Calculated properties

Task: estimate the transition-state theory on rev-vdW-DF2//r²SCAN+rVV10 result for the reaction [C2H3O2]* + Ru(acac)3 → acac* + [C2H3O2]Ru(acac)2 (Ru(acac)3 = tris(acetylacetonato)ruthenium) at a full inhibitor layer of acetic acid (bound by AcOH + OH* → C2H3O2* + H2O; 3.4 per nm²), less one molecule per cell, on amorphous SiO2 with 4.1×10¹⁴ OH/cm² (lateral cell area 1.45 nm², under 10 Pa of gas) (remark: not checked against measurements; crowded by its periodic images; one patch of a glass that a learned potential made; the slab has a lower form; with estimated vibrations).
Answer: log10(k/s⁻¹) from the adsorbed state at 250 °C -10.6

Q: What does transition-state theory on optB88-vdW//r²SCAN+rVV10 give for the reaction [C6H6N]H* + Ru(EtCp)2 → [C6H6N]Ru(EtCp)* + EtCpH (Ru(EtCp)2 = bis(ethylcyclopentadienyl)ruthenium) at a full inhibitor layer of aniline (bound by aniline → C6H6N* + ½ H2; 4.0 per nm²), less one molecule per cell, on (2×2) oxygen-covered Ru(0001) surface (¼ ML in threefold hcp sites) (lateral cell area 1.76 nm², under 10 Pa of gas) (remark: not checked against measurements; with estimated vibrations)?
A: The log10(k/s⁻¹) from the adsorbed state at 250 °C is -6.6.

Q: What does transition-state theory on rev-vdW-DF2//r²SCAN+rVV10 give for the reaction Hf(NMe2)4 → C8H23HfN4* + H* (by C-H scission; Hf(NMe2)4 = tetrakis(dimethylamido)hafnium) at a full inhibitor layer of butyltrihydroxysilane (bound by Si(nBu)(OH)3 → SiC4H11O3* + ½ H2; 5.4 per nm²) on clean (110) facet of W (lateral cell area 1.48 nm², under 10 Pa of gas) (remark: not checked against measurements; from a constrained structure, not a true saddle; includes a rearrangement of the surface; other bonds change too; the inhibitors move aside, over an unknown barrier; with estimated vibrations)?
A: The log10(k/s⁻¹) from the adsorbed state at 250 °C is -72.9.

Task: estimate the transition-state theory on HSE06-D3(BJ)//r²SCAN+rVV10 result for the reaction [C6H6N]* + Ru(tmm)(CO)3 → [C6H6N]Ru(tmm)(CO)2* + CO (Ru(tmm)(CO)3 = tricarbonyl(trimethylenemethane)ruthenium) at a full inhibitor layer of aniline (bound by aniline → C6H6N* + H*; 2.7 per nm²), less one molecule per cell, on amorphous Al2O3 with no terminating surface groups (lateral cell area 1.11 nm², under 10 Pa of gas) (remark: not checked against measurements; from a constrained structure, not a true saddle; one patch of a glass that a learned potential made; with estimated vibrations).
Answer: log10(k/s⁻¹) from the adsorbed state at 250 °C -11.8

Task: estimate the transition-state theory on ωB97M-V//r²SCAN+rVV10 result for the reaction C8H11O2Si* + H2O → C8H12O3Si + H* at a full inhibitor layer of trimethoxy(phenyl)silane (bound by SiPh(OMe)3 + H* → SiC8H11O2* + CH4O; 2.5 per nm²) on amorphous HfO2 with 6.7×10¹⁴ OH/cm² (lateral cell area 1.19 nm², under 10 Pa of gas) (remark: r2SCAN+rVV10 missed its lab check on layers' densities and losses; a higher saddle may lie on the way; one patch of a glass that a learned potential made; with estimated vibrations).
Answer: log10(k/s⁻¹) from the adsorbed state at 250 °C -2.1

Q: What does transition-state theory on r²SCAN+rVV10 give for the reaction Ru(EtCp)2 → Ru(EtCp)* + EtCp* (Ru(EtCp)2 = bis(ethylcyclopentadienyl)ruthenium) at a full inhibitor layer of butylphosphonic acid (bound by BuPO3H2 → PC4H10O3* + ½ H2; 5.4 per nm²), less one molecule per cell, on bare Cu(111) (1.48 nm² cell, gas at 10 Pa) (remark: not checked against measurements; a surface atom is drawn up, over an unknown barrier; from a constrained structure, not a true saddle; the inhibitors move aside, over an unknown barrier; the reference layer relaxed to a lower form; with estimated vibrations)?
A: The log10(k/s⁻¹) from the adsorbed state at 250 °C is -26.5.

Q: What does transition-state theory on rev-vdW-DF2//r²SCAN+rVV10 give for the reaction Ru(tmm)(CO)3 → Ru(tmm)(CO)2* + CO* (Ru(tmm)(CO)3 = tricarbonyl(trimethylenemethane)ruthenium) at a full inhibitor layer of 1,2-ethanedithiol (bound by ethanedithiol → C2H5S2* + ½ H2; 3.4 per nm²) on clean (100)-oriented TiN surface (lateral cell area 1.78 nm², under 10 Pa of gas) (remark: not checked against measurements; an unconfirmed saddle; its electronic state is in doubt; the reference layer relaxed to a lower form; with estimated vibrations)?
A: The log10(k/s⁻¹) from the adsorbed state at 250 °C is -4.5.

Q: What does transition-state theory on optB88-vdW//r²SCAN+rVV10 give for the reaction Ru(tmm)(CO)3 → Ru(tmm)(CO)2* + CO (Ru(tmm)(CO)3 = tricarbonyl(trimethylenemethane)ruthenium) at a full inhibitor layer of 3-hexyne (bound by hexyne + H* → C6H11*; 2.8 per nm²) on wurtzite CoO(0001) with 5.7 bridging OH per nm² (a model of native cobalt oxide) (lateral cell area 1.40 nm², under 10 Pa of gas) (remark: not checked against measurements; from a constrained structure, not a true saddle; this method nearly closes the oxide's gap; with estimated vibrations)?
A: The log10(k/s⁻¹) from the adsorbed state at 250 °C is -26.0.

Q: What does transition-state theory on HSE06-D3(BJ)//r²SCAN+rVV10 give for the reaction O-[C6H11]* + MoO2Cl2 → O-MoOCl2(O[C6H11])* at a full inhibitor layer of 3-hexyne (bound by hexyne + H* → C6H11*; 2.7 per nm²), less one molecule per cell, on amorphous WO3 with 4.1 OH per nm² (a model of tungsten's native oxide) (1.46 nm² cell, gas at 10 Pa) (remark: not checked against measurements; one patch of a glass that a learned potential made; with estimated vibrations)?
A: The log10(k/s⁻¹) from the adsorbed state at 400 °C is -7.4.

Task: estimate the transition-state theory on optB88-vdW//r²SCAN+rVV10 result for the reaction [C2H3O2]* + Hf(NMe2)4 → NMe2* + [C2H3O2]Hf(NMe2)3* (Hf(NMe2)4 = tetrakis(dimethylamido)hafnium) at a full inhibitor layer of acetic acid (bound by AcOH → C2H3O2* + ½ H2; 7.2 per nm²) on clean (111) facet of Pt (lateral cell area 1.67 nm², under 10 Pa of gas) (remark: not checked against measurements; a structure isn't fully relaxed; from a constrained structure, not a true saddle; with estimated vibrations).
Answer: log10(k/s⁻¹) from the adsorbed state at 250 °C -21.3

Task: estimate the transition-state theory on rev-vdW-DF2//r²SCAN+rVV10 result for the reaction Mo(CO)6 → Mo(CO)5* + CO at a full inhibitor layer of octylphosphonic acid (bound by OctPO3H2 + NH2* → PC8H18O3* + NH3; 4.3 per nm²), less one molecule per cell, on amorphous Si3N4 with surface densities of 4.3 NH2 and 4.3 NH per nm² (lateral cell area 1.16 nm², under 10 Pa of gas) (remark: not checked against measurements; a structure isn't fully relaxed; from a constrained structure, not a true saddle; its edge-sharing tetrahedra may be unusually reactive; one patch of a glass that a learned potential made; the reference layer relaxed to a lower form; the slab has a lower form; with estimated vibrations).
Answer: log10(k/s⁻¹) from the adsorbed state at 250 °C -45.3